Computed values

Cs$_{4}$Np$_{3}$O$_{17}$Si$_{4}$ in C2/m by r2SCAN+U -> μ$_{0M}$ 0.070 T
CrMoO$_{7}$V in P$\bar{1}$ by r2SCAN + spin-orbit coupling -> MAE/V 0.032 MJ/m³, magnetocrystalline energy 0.028 meV per magnetic atom
Nb$_{4}$Ta$_{3}$W$_{4}$ in C2/m by DFT (r2SCAN) -> 11 component of the elastic stiffness tensor in Voigt notation 312 GPa, 12 component of the elastic stiffness tensor in Voigt notation 189 GPa, 13 component of the elastic stiffness tensor in Voigt notation 198 GPa, 22 component of the elastic stiffness tensor in Voigt notation 298 GPa, 23 component of the elastic stiffness tensor in Voigt notation 201 GPa, 33 component of the elastic stiffness tensor in Voigt notation 277 GPa
P$_{2}$SSeY$_{4}$ in P2/m by DFT (r2SCAN) -> ρλ product along the least favorable axis 22.3 ×10⁻¹⁶ Ω m²
Cl$_{6}$KLaSr in P$\bar{3}$1c by r2SCAN+rVV10 -> m$_{e}$* (DOS) 41 m0, conduction band effective density of states N$_{c}$ at 300 K 6.6e+21 cm^-3, gap to the next-higher conduction band 0.00 eV, effective mass of holes 5.3 m0, hole DOS effective mass 10 m0, N$_{v}$ at 300 K 8.1e+20 cm^-3
Mg6In5Sn in Immm by DFT (r2SCAN) -> real part of the dielectric function at 633 nm -25, imaginary dielectric function ε$_{2}$(633 nm) 29
C$_{2}$H$_{8}$Cl$_{6}$CuNZr in P2$_{1}$/c by r2SCAN + spin-orbit coupling -> magnitude of the valence-band spin splitting 0.00 meV, valence-band spin-splitting coefficient α 0.00 eV Å, spin-splitting energy ΔE (CB) 0.00 meV, spin-splitting coefficient α for conduction electrons 0.00 eV Å
Mg$_{4}$Pt$_{2}$Y in P4$_{2}$/mnm by DFT (r2SCAN) -> nearest-neighbour bond length d(Mg–Pt) 2.68 Å, nearest-neighbour bond length d(Y–Pt) 2.98 Å
Cs$_{2}$Nb$_{4}$O$_{23}$U$_{4}$ in Cm by DFT (r2SCAN) -> formation energy relative to the convex hull 0.0 meV per atom, cohesion energy 6.53 eV per atom, density 5.69 g/cc, formation energy per atom including spin-orbit coupling -3.083 eV per atom
AgAl$_{2}$LaSi in Imm2 by DFT (r2SCAN) -> imaginary dielectric function ε$_{2}$ (interband only) at 0.5 eV 71, imaginary dielectric function ε$_{2}$ (interband only) at 0.75 eV 50, imaginary dielectric function ε$_{2}$ (interband only) at 1 eV 31, imaginary dielectric function ε$_{2}$ (interband only) at 1.25 eV 29, imaginary dielectric function ε$_{2}$ (interband only) at 1.5 eV 28, imaginary dielectric function ε$_{2}$ (interband only) at 2 eV 17
F$_{3}$NZn$_{3}$ in Pm$\bar{3}$m by r2SCAN + spin-orbit coupling -> r2SCAN+SOC band gap 1.78 eV
BBrO$_{3}$Zn$_{2}$ in R$\bar{3}$c by DFT (r2SCAN) -> m$_{e}$* (DOS) 0.46 m0, conduction band effective density of states N$_{c}$ at 300 K 7.7e+18 cm^-3, gap to the next-higher conduction band 1.28 eV, effective mass of holes 7.6 m0, hole DOS effective mass 8.7 m0, N$_{v}$ at 300 K 6.4e+20 cm^-3
CaH$_{8}$Li$_{2}$Ni in P$\bar{3}$m1 by DFT (r2SCAN) -> formation energy relative to the convex hull 50 meV per atom, cohesion energy 2.72 eV per atom, density 1.98 g/cc
GdH$_{9}$Re in P6$_{3}$/mmc by DFT (r2SCAN) -> magnetization M 0.00 μ_B/atom
Pa$_{4}$S$_{5}$Y in I4/m by hybrid DFT (HSE06) -> magnitude of the largest Pa magnetic moment within atomic spheres 0.83 μB
Tb3Ag3Ga8 in Immm by DFT (r2SCAN) -> 11 component of the elastic stiffness tensor in Voigt notation 150 GPa, 12 component of the elastic stiffness tensor in Voigt notation 75.0 GPa, 13 component of the elastic stiffness tensor in Voigt notation 58.9 GPa, 22 component of the elastic stiffness tensor in Voigt notation 143 GPa, 23 component of the elastic stiffness tensor in Voigt notation 53.6 GPa, 33 component of the elastic stiffness tensor in Voigt notation 141 GPa